First-principles data

When monoclinic F6 H1 Lu2 Na1 (C2/m) is calculated with HSE, the volume per atom is 12.6 Å3/atom.
When tetragonal Mg2CoH5 is calculated with r²SCAN, the theoretical density is 2.93 g/cc, the energy relative to competing phases is -59 meV atom⁻¹ and the cohesive energy (E_coh) is 2.78 eV per atom. Measurements on it find a density of 2.882 g/cm³.
We ran r²SCAN on a (100) slab of cubic B3 Nb4 Rh3 (Pm-3m) and found that its E_surf is 2.07 J/m2.
When Li3AuC4 (R32) is calculated with r²SCAN, the magnetization M is 0.00 μB/atom.
When rhombohedral Li4 Si1 (R-3m) is calculated with GGA-PBE, the formation energy per atom is -0.22 eV per atom.
We ran HSE on hexagonal Al3 B1 O6 (P63/m) and found that its volume per atom is 9.0 Å3/atom.
We ran r²SCAN on monoclinic O6 Pa2 Sr1 (C2/c) and found that its theoretical density is 8.74 g/cc, its energy relative to competing phases is -99 meV atom⁻¹ and its cohesive energy (E_coh) is 7.35 eV per atom.
When Ca2CoSiO6 (P21/c) is calculated with r2SCAN+U, the formation energy per atom is -2.50 eV per atom.